Calculated properties

monoclinic thallium lead sulfide (Tl2Pb2S3) [C2/m, No. 12], under biaxial strain of +1% in the (001) plane; vdW-DF-cx; volume 28.4 Å³/atom
trigonal Cd6S3Se2Te [P3m1, No. 156]; r2SCAN; volume 28.1 Å³/atom
trigonal GaAl2PSb2 [P3m1, No. 156], under biaxial strain of +2.4% in the (0001) plane; PBEsol; volume 27.1 Å³/atom
tetragonal intermetallic WNiIrRh [I-4m2, No. 119]; PBEsol; volume 13.4 Å³/atom
NbWRu6Si4 [I4/mmm]; HISS; volume 12.9 Å³/atom
WCo3In2 [P4/mmm]; HSE06; volume 13.9 Å³/atom
hexagonal NaAlPH [P6_3mc, No. 186], external pressure of 7.5 GPa; PBEsol; volume 14.8 Å³/atom
cubic barium strontium niobium oxide (BaSrNb2O6) [Fm-3m, No. 225], external pressure of 10 GPa; HISS; volume 12.6 Å³/atom
monoclinic cadmium carbide (Cd2C3) [C2/m, No. 12]; PBEsol; volume 14.7 Å³/atom
tetragonal intermetallic MgRhCu2 [I4/mmm, No. 139]; PBEsol; volume 13.2 Å³/atom
tetragonal intermetallic TaAl2Cu [P4/mmm, No. 123]; PBEsol; volume 14.5 Å³/atom
Li2CrOCl5 [Cm]; r2SCAN; volume 22.3 Å³/atom
monoclinic magnesium zinc cadmium telluride (Mg2ZnCdTe4) [Pm, No. 6]; PBEsol; volume 32.1 Å³/atom
MgPd5 [Cmmm], at 4.5 GPa; vdW-DF-cx; volume 14.5 Å³/atom
Sc3MgO [Pm-3m]; MS0; volume 18.2 Å³/atom
Cs6AgAuO2 [P-6m2]; SevenNet-0 (machine-learned potential); volume 39.5 Å³/atom